First-principles data

Cl-terminated Si(001)-(2×1) except at the reaction site, reaction B2H6(g) → BH3* + BH3(g) (dissociative adsorption) at the two atoms of one dimer (bare Si and bare Si), surface cell area 2.36 nm² by HSE06-D3(BJ)//r2SCAN+rVV10 (remark: not checked against measurements) -> E_ads before reaction (negative = bound) -0.53 eV, ΔE_rxn from the separated reactants to the separated products -0.10 eV
α-cristobalite SiO2(101) with 4.9 single silanols per nm², etch step (*O)2SiF2 + NH3(g) → (*O)SiF2(NH2) + *OH (NH3 breaking the Si-O back bond; once the site has reacted with 1 HF), 1.63 nm² cell by RPBE//r2SCAN+rVV10 (remark: not checked against measurements) -> adsorption energy E_ads before reaction (negative = exothermic) -0.40 eV, energy change on forming the product from the separated reactants 0.77 eV, reaction energy ΔE at the best site identified (product minus isolated reactants) 0.44 eV
β-Si3N4(0001) with 6.0 × 10¹⁴ OH/cm² and 6.0 × 10¹⁴ NH/cm², etch step (*N)SiF3 + H2O(g) → *NH + SiF3(OH)(g) (H2O breaking the last Si-N back bond; once the site has reacted with 2 HF), 1.50 nm² supercell by rev-vdW-DF2//r2SCAN+rVV10 (remark: not checked against measurements; the surface is metastable, as it has a lower form) -> adsorption energy E_ads before reaction (negative = exothermic) -0.57 eV, ΔE (separated reactants → separated products) -0.38 eV, reaction energy from separated reactants to adsorbed products -1.08 eV, desorption energy E_des of the volatile product 0.70 eV
a-Al2O3 with a surface fluorine concentration of 7.2 at./nm², etch step *AlF + HF(g) → *AlF-F + H (on 1 O) (HF splitting its H-F bond), at a site with one Al that starts bonded to F at 1.78, O at 1.80, O at 1.88, O at 1.88 and O at 1.88 Å, 1.11 nm² cell by r2SCAN+rVV10 (remark: not checked against measurements; one patch of a glass that a learned potential made; one site of one small amorphous model; the surface is metastable, as it has a lower form) -> adsorption energy E_ads before reaction (negative = exothermic) -1.01 eV
H-covered Si0.5Ge0.5(100) surface (2×1, 1 H on each dimer atom), etch step (*Ge)(*GeH)(*Si)SiH + HCl(g) → (*GeH)(*Si)SiHCl + *GeH (HCl breaking the Si-Ge back bond), 1.22 nm² surface cell, reaction at Si breaking its 2.40 Å bond, initial-state bond distances 1.49 Å (H), 2.36 Å (Si), 2.40 Å (Ge) and 2.45 Å (Ge) by RPBE//r2SCAN+rVV10 (remark: not checked against measurements; one random arrangement of the alloy) -> adsorption energy E_ads before reaction (negative = exothermic) 0.15 eV, energy change on forming the product from the separated reactants 0.38 eV